According to r2SCAN+rVV10, triclinic Li<sub>3</sub>Co<sub>3</sub>Te<sub>2</sub>O<sub>12</sub> (space group P-1) has a magnetic-moment-induced volume change ΔV/V of 2.76 % and a degree of lattice deformation between the magnetic and nonmagnetic structures of 0.67 %.